1. La6ZnGe2S14 (P3), (11-20) surface, ending in La over La and S, from the bulk band edges: r²SCAN conduction band minimum below the vacuum level 2.1 eV
2. BaGe2 (Pnma), (001) surface, ending in Ba over 2 Ge, from the bulk band edges: r²SCAN conduction band minimum below the vacuum level 2.1 eV